Q: What does PBEsol ΔSCF on r2SCAN+rVV10 geometries give for an O atom (in O2S; bonded to S) of reacted SO2 (inserted into a surface Si-Si bond) on Si(100)-(2×1), with one Cl on each dimer atom (coverage 0.85 per nm²) (remark: not checked against measurements; other products may be lower)?
A: The EB(O 1s) − EB(O 1s, O bonded to S in SO2 gas) is -3.55 eV.

Task: estimate the PBEsol ΔSCF on HSE06 geometries result for an O atom (bonded to 2 Si at 1.62 to 1.63 Å with an angle of 131°; 3.3 Å from the defect's centre; 3.0 Å into the amorphous SiO2 from the interface) at a Si dangling bond (backed by three Si, a model of the Pb1 centre) with added SH (charge 0; 0.4 Å into the amorphous SiO2 from the interface) in a stack of SiO2 on Si(001) (remark: atoms' shifts narrowly missed their lab check; one small model of the interface).
Answer: ΔBE(O 1s) vs. the interior mean of defect-free amorphous SiO2 -0.19 eV, initial-state term of the O 1s XPS chemical shift, measured from the mean peak position within the amorphous SiO2 layer of the model without the defect 0.15 eV and O 1s CLS, screening part (ref. mean line inside defect-free a-SiO2) -0.34 eV

Task: estimate the HSE06 ΔSCF on HSE06+D3(BJ) geometries result for an O atom (bonded to 2 Al at 1.71 to 1.75 Å with an angle of 133°; 6.0 Å into the amorphous Al2O3 from the interface) in a stack of amorphous Al2O3/monolayer WSe2 stack (remark: atoms' shifts narrowly missed their lab check; one small model of the interface).
Answer: ΔBE(O 1s) vs. the amorphous Al2O3 interior mean -1.50 eV

Q: What does LAK ΔSCF on r2SCAN geometries give for an O atom (neighbours In at 2.07 Å (which has 4 O), Zn at 2.12 Å (4 O), In at 2.14 Å (5 O), In at 2.18 Å (5 O); 2.53 Å from the defect) at an O vacancy holding one H (charge +1; as H on metal; the missing O was bonded to 1 In, 1 Ga and 1 Zn; nearest metals Ga at 1.7 Å, Zn at 2.0 Å, In at 2.3 Å, Ga at 2.8 Å and Ga at 3.3 Å) in amorphous InGaZnO4 of low density (5.53 g/cm³) (remark: not checked against measurements; a learned potential made the glass; includes a lasting rearrangement of the glass; without the cell's charged background, about 0.2 eV higher per unit of positive charge)?
A: The ΔEB(O 1s) with respect to the pristine-film O average is 0.48 eV.

Task: estimate the LAK ΔSCF on r2SCAN geometries result for the O atom (of those within 4 Å) whose 1s level changes most at an O vacancy (charge +2) in amorphous Ga2O3 (remark: not checked against measurements; a learned potential made the glass; without the cell's charged background, about 0.2 eV higher per unit of positive charge; some sites aren't minima in HSE06; some sites include a lasting rearrangement of the glass).
Answer: O 1s core-level shift (CLS) averaged over 16 sites and referenced to the mean O binding energy in the defect-free film 0.43 eV, O 1s binding energy minus its mean over O atoms in the defect-free film, lowest of 16 sites -0.02 eV and O 1s core-level binding energy shift relative to the O average in the defect-free film (maximum over 16 sites) 0.85 eV

Q: What does r2SCAN ΔSCF give for O on N's site next to a vacancy of Si in Si2N2O [Cmc21] (charge -3, atom: O with 2 Si at 1.60 Å, part of the defect) (remark: such values missed their lab check)?
A: The O 1s core-level shift relative to the perfect crystal is -1.93 eV, the initial-state O 1s binding-energy shift with respect to the pristine crystal is -2.11 eV and the ΔEB(O 1s) due to final-state effects (vs. the pristine host) is 0.18 eV.

Q: What does r2SCAN ΔSCF on r2SCAN+rVV10 geometries give for a surface O atom (bonded to 4 La; 3.4 Å below the adsorbate-free surface's top heavy atom) beside the adsorbed product of the step O-H* + MoO2Cl2 → O-MoO2Cl* + HCl on hydroxylated hexagonal La2O3(0001), with 10.0 OH per nm² (coverage 0.83 per nm²) (remark: its lab check passed, but had no case like this; one of several forms of this termination; the surface is metastable, as it has a lower form; the substrate's O line converged slowly; the product may have lower forms; a little less sure, as it converged slowly)?
A: The EB(O 1s) − EB(substrate O 1s) is -0.56 eV and the final-state contribution to the O 1s core-level shift relative to the substrate peak is -0.20 eV.

Task: estimate the r2SCAN ΔSCF result for an O atom (neighbours Ga at 1.96 Å (which has 4 O), Zn at 2.01 Å (4 O), Zn at 2.09 Å (4 O), In at 2.14 Å (5 O)) in amorphous 2:2:1 indium-gallium-zinc oxide (quenched sample no. 5, free of defects) (remark: not checked against measurements; a learned potential made the glass).
Answer: ΔEB(O 1s) with respect to the pristine-film O average 0.76 eV

Q: What does LAK ΔSCF on r2SCAN geometries give for an O atom (neighbours Zn at 1.95 Å (which has 4 O), Zn at 2.14 Å (4 O), In at 2.16 Å (5 O), In at 2.25 Å (5 O); 2.63 Å from the defect) at an O vacancy (charge 0; the missing O was bonded to 1 In and 3 Zn; nearest metals In at 1.7 Å, Zn at 2.0 Å, Zn at 2.3 Å, Zn at 2.5 Å and Zn at 3.4 Å) in amorphous In-Ga-Zn oxide (In:Ga:Zn = 3:1:2) (remark: not checked against measurements; a learned potential made the glass; it may ionize in a larger cell)?
A: The ΔEB(O 1s) with respect to the pristine-film O average is -0.22 eV.

Task: estimate the LAK ΔSCF on r2SCAN geometries result for an O atom (neighbours Zn at 2.00 Å (which has 5 O), In at 2.16 Å (6 O), In at 2.20 Å (6 O), In at 2.21 Å (6 O); 3.61 Å from the defect) at an O vacancy holding one H (charge -1; as H on metal; the missing O was bonded to 4 In; nearest metals In at 1.7 Å, In at 2.2 Å, In at 2.3 Å, In at 2.6 Å and In at 3.7 Å) in amorphous In-Ga-Zn oxide (In:Ga:Zn = 5:1:6) (remark: not checked against measurements; a learned potential made the glass; it may ionize in a larger cell; metals trap two of the electrons, and in HSE06 such forms are almost never as stable as charge +1; without the cell's charged background, about 0.2 eV higher per unit of positive charge).
Answer: ΔEB(O 1s) with respect to the pristine-film O average -0.57 eV

Task: estimate the PBEsol ΔSCF on r2SCAN geometries result for Sn on Zn's site next to a vacancy of O in wurtzite ZnO [P63mc] (charge +2, atom: O with 3 Zn at 2.03 to 2.04 Å and 1 Sn at 2.06 Å, 2.1 Å from the defect) (remark: such values missed their lab check).
Answer: O 1s core-level shift relative to the perfect crystal 1.08 eV

Task: estimate the LAK ΔSCF on r2SCAN geometries result for an O atom (bonded to 3 Hf at 2.03 to 2.23 Å; 2.6 Å from the defect's centre; 4.5 Å into the amorphous HfO2 from the electrode's outer plane) at an O vacancy (4.2 Å into the amorphous HfO2 from the electrode's outer plane) in a stack of TiN(001)/a-HfO2/TiN(001) stack with 5.2 extra O atoms per nm² (remark: atoms' shifts narrowly missed their lab check; one small model of the interface; the stack has a lower, rebuilt form; includes a wider rearrangement of the stack; atoms move off their sites; the defect has rebonded away from its first site).
Answer: O 1s chemical shift relative to the same atom in the absence of the defect 1.07 eV

Q: What does HSE06 ΔSCF on r2SCAN geometries give for the O self-interstitial (O_{i}) in hafnium zirconate [Pc] (polar orthorhombic phase, Hf and Zr in alternate (001) planes, charge 0, on the O site with 2 Zr at 2.04 to 2.16 Å and 1 Hf at 2.13 Å, atom: O with 1 O at 1.46 Å, 2 Hf at 2.09 to 2.74 Å and 2 Zr at 2.17 to 2.84 Å, part of the defect) (remark: such values missed their lab check)?
A: The O 1s XPS chemical shift vs. the mean of all oxygen sites in the defect-free crystal is 2.23 eV.

Q: What does LAK ΔSCF on r2SCAN geometries give for an O atom (neighbours In at 2.06 Å (which has 5 O), In at 2.26 Å (6 O), In at 2.33 Å (6 O), In at 2.37 Å (6 O)) in am-In2O3 (quenched sample no. 3, free of defects) (remark: not checked against measurements; a learned potential made the glass)?
A: The ΔEB(O 1s) with respect to the pristine-film O average is 0.01 eV.

Task: estimate the PBEsol ΔSCF on HSE06 geometries result for an O atom (bonded to 3 Al at 1.72 to 1.93 Å; 3.0 Å from the defect's centre; 5.4 Å into the amorphous Al2O3 from the interface at the Ga face (0001) of Al0.25Ga0.75N) at an O vacancy (charge +2; 4.8 Å into the amorphous Al2O3 from the interface at the Ga face (0001) of Al0.25Ga0.75N) in a stack of Al2O3/Al0.25Ga0.75N(0001) (remark: atoms' shifts narrowly missed their lab check; one small model of the interface; the glass has partly ordered; includes a wider rearrangement of the stack).
Answer: ΔBE(O 1s) vs. the interior mean of defect-free amorphous Al2O3 1.59 eV, initial-state term of the O 1s XPS chemical shift, measured from the mean peak position within the amorphous Al2O3 layer of the model without the defect 1.47 eV and O 1s CLS, screening part (ref. mean line inside defect-free a-Al2O3) 0.12 eV

Task: estimate the r2SCAN ΔSCF result for Al incorporated on the Y sublattice (AlY) in cubic yttrium sesquioxide [Ia-3] (charge 0, on the Y site with 6 O at 2.25 to 2.33 Å, atom: O with 3 Y at 2.15 to 2.18 Å, 2.8 Å from the defect) (remark: such values missed their lab check).
Answer: O 1s core-level shift relative to the perfect crystal -0.51 eV, initial-state O 1s binding-energy shift with respect to the pristine crystal -0.48 eV and ΔEB(O 1s) due to final-state effects (vs. the pristine host) -0.03 eV